Simulation summary

Li3PtGe2 (space group I41/amd, no. 141) by PBEsol => density 7.18 g/cm³, energy above competing phases -42 meV/atom, states at Fermi level 0.25 per eV per atom
BeW6O12 (space group P1, no. 1) by r2SCAN => density 8.80 g/cm³, energy above competing phases 39 meV/atom, cohesive energy 6.61 eV/atom
GaAl2Si4As3 (space group R3m, no. 160) by r2SCAN+rVV10 => density 3.54 g/cm³, energy above competing phases 40 meV/atom, cohesive energy 4.19 eV/atom
CuZn2GaS4 (space group I-42m, no. 121) by r2SCAN => density 4.27 g/cm³, energy above competing phases 3 meV/atom, cohesive energy 3.52 eV/atom
Li12B2P3O4(PO4)3 (space group P21, no. 4) by r2SCAN+rVV10 => density 2.48 g/cm³, energy above competing phases 102 meV/atom, cohesive energy 5.02 eV/atom
BaCu3Sn4O12 (space group Im-3, no. 204) by r2SCAN+U => density 7.11 g/cm³, energy above competing phases 38 meV/atom
AgZn2InSe4 (space group I-42m, no. 121) by r2SCAN => density 5.50 g/cm³, energy above competing phases 16 meV/atom, cohesive energy 2.97 eV/atom
NaLiV2Mo2O12 (space group Cm, no. 8) by r2SCAN+rVV10 => density 3.97 g/cm³, energy above competing phases 15 meV/atom, cohesive energy 5.61 eV/atom
K2Se5 (space group P212121) by r2SCAN+rVV10 => density 3.87 g/cm³, energy above competing phases 8 meV/atom, cohesive energy 2.88 eV/atom
Ge4AsTe4 (space group Cm, no. 8) by rev-vdW-DF2 => density 6.01 g/cm³, energy above competing phases 24 meV/atom
Ac2Nb2O7 (space group Fd-3m, no. 227) by r2SCAN => density 7.76 g/cm³, energy above competing phases 125 meV/atom, cohesive energy 6.80 eV/atom, states at Fermi level 0.27 per eV per atom
KSc2Te3 (space group P-3m1, no. 164) by r2SCAN+rVV10 => density 4.81 g/cm³, energy above competing phases 19 meV/atom, cohesive energy 4.24 eV/atom, states at Fermi level 0.38 per eV per atom
AlV3O6F2 (space group C2/m) by r2SCAN+U => density 4.14 g/cm³, energy above competing phases 11 meV/atom
high-pressure δ-V2O5 by r2SCAN+rVV10 => density 4.29 g/cm³, energy above competing phases 25 meV/atom, cohesive energy 5.93 eV/atom; vs experiment: V2O5 (Pmmn): cohesive energy 5.56 eV per atom; V2O5 (rhombic, Pmmn): density 3.357 g/cm³ (291 K)
PdPtSe2 (space group P42/m) by r2SCAN => density 9.57 g/cm³, energy above competing phases 9 meV/atom, cohesive energy 4.09 eV/atom
Li5Mg5Ga2 (space group C2/m, no. 12) by r2SCAN => density 2.19 g/cm³, energy above competing phases 46 meV/atom, cohesive energy 1.98 eV/atom, states at Fermi level 0.27 per eV per atom
GeSi2As3 (space group P63/mcm) by r2SCAN+rVV10 => density 4.23 g/cm³, energy above competing phases 18 meV/atom, cohesive energy 3.89 eV/atom
BaCa2 (space group I4/mmm, no. 139) by r2SCAN => density 2.38 g/cm³, energy above competing phases 36 meV/atom, cohesive energy 2.04 eV/atom, states at Fermi level 1.17 per eV per atom
Mg2AlB4O (space group R-3m, no. 166) by r2SCAN => density 3.11 g/cm³, energy above competing phases 24 meV/atom, cohesive energy 5.18 eV/atom, states at Fermi level 0.05 per eV per atom
BiTaTeO6 (space group Pna21, no. 33) by r2SCAN => density 7.91 g/cm³, energy above competing phases 1 meV/atom, cohesive energy 5.25 eV/atom
Nd2LuGa5O12 (space group I-42d, no. 122) by r2SCAN => density 6.95 g/cm³, energy above competing phases 2 meV/atom
TaSi2N4 (space group R3m, no. 160) by r2SCAN => density 6.26 g/cm³, energy above competing phases 108 meV/atom
K2Ti3O7 (space group P21/m, no. 11) by r2SCAN+U => density 3.44 g/cm³, energy above competing phases -6 meV/atom
Bi2MoO6 (space group Aea2, no. 41) by HSE06 => density 7.85 g/cm³, energy above competing phases -4 meV/atom; vs experiment: Bi2MoO6 (γ'', orthorhombic, metastable): density 7.85 g/cm³ (X-ray density)